DFT results

[HSE06] CrPt4Zn (P4/mmm) (remark: not the ground state; doubtful): bulk modulus = 215 GPa